First-principles data

* Ca₆Bi₃IBr₂ (C2/m, No. 12): PBEsol ΔHf -1.3 eV atom⁻¹
* SrZnPt₂Sn (I4̄m2, No. 119): LDA ΔHf -0.7 eV atom⁻¹